Compound & System & Theory & Remark & Result \\
\hline
amorphous InGaO_x (In/Ga = 3/1) & O atom (neighbours Ga at 1.84 Å (which has 4 O), In at 2.11 Å (5 O), In at 2.21 Å (6 O); 2.57 Å from the defect) at an O vacancy (charge 0; the missing O was bonded to 2 In and 2 Ga; nearest metals Ga at 1.8 Å, In at 1.9 Å, Ga at 2.2 Å, In at 2.7 Å and Ga at 3.3 Å) & LAK with a full core hole on r2SCAN geometries & such values missed their lab check; a learned potential made the glass; it may ionize in a larger cell & O K-edge onset energy relative to that of the same atom in the defect-free cell 0.03 eV; centre-of-gravity shift of the O K-edge absorption spectrum with respect to the same atom in the defect-free cell 0.05 eV \\
amorphous indium gallium zinc oxide with an atomic ratio of In:Ga:Zn = 4:2:3 & In atom (neighbours O at 2.10, 2.11, 2.18, 2.21 and 2.32 Å; nearest metal In at 3.09 Å; 2.02 Å from the defect) at an O vacancy (charge +1; the missing O was bonded to 2 In and 1 Ga; nearest metals Ga at 1.7 Å, In at 2.0 Å, In at 2.1 Å, In at 3.1 Å and Ga at 3.2 Å) & DFT-r2SCAN & not checked against measurements; a learned potential made the glass; this method's Ga and In couplings were 30 to 70% too small in two measured radicals; the isotropic part lacks core polarization; this form is never the stable one in HSE06 & ¹¹⁵In Fermi contact hyperfine coupling 624 MHz; principal ¹¹⁵In hyperfine coupling constant of least magnitude 591 MHz; ¹¹⁵In hyperfine coupling tensor principal component (intermediate in magnitude) 594 MHz; ¹¹⁵In HFCC (largest-magnitude principal component) 687 MHz \\